orthorhombic AlGaRhRuTa2 (No. 38) / DFT (r2SCAN) / density of states within about 0.4 eV of the Fermi level: 0.421 states/eV per atom / shear modulus (Hill average): 66.83 GPa / Young's modulus (Hill average): 181.7 GPa / energy of mixing from Ta2Rh2GaAl and Ta2Ru2GaAl in the P-6m2 structure: -15.65 meV/atom / Poisson's ratio (Hill average): 0.360 / longitudinal speed of sound in a polycrystal: 5.014 km/s
rhombohedral BaFO2 (No. 160), S_{O} (4-fold site), sublattice concentration 1/16 / DFT (r2SCAN) / density of states within about 0.4 eV of the Fermi level: 0.638 states/eV per atom
tetragonal BGe2Ru2Sr (No. 123) / MS-PBEl / density of states within about 0.4 eV of the Fermi level: 0.373 states/eV per atom
monoclinic Rh-Pt-Pd compound Rh3Pt4Pd (No. 12) / OFR2 / density of states within about 0.4 eV of the Fermi level: 1.609 states/eV per atom
YPd2Al (P63/mmc) / DFT-LDA / density of states within about 0.4 eV of the Fermi level: 0.540 states/eV per atom
orthorhombic Mo-Au compound MoAu5 (No. 38) / DFT (r2SCAN) / density of states within about 0.4 eV of the Fermi level: 0.474 states/eV per atom / spin polarisation near the Fermi level: 14.11 % / largest spin moment on one atom: 1.109 μB
HfCo4Al3 (P4/mmm), Nb substituting for Hf, 1 in 4 / BEEF-vdW / density of states within about 0.4 eV of the Fermi level: 0.528 states/eV per atom / spin polarisation near the Fermi level: 29.76 % / net spin moment of the cell: 5.558 μB / largest spin moment on one atom: 0.427 μB
orthorhombic ordered W0.75Mo0.25N (No. 31), neutral B_{i}, simulation box of 32 atoms / DFT (r2SCAN) / density of states within about 0.4 eV of the Fermi level: 0.397 states/eV per atom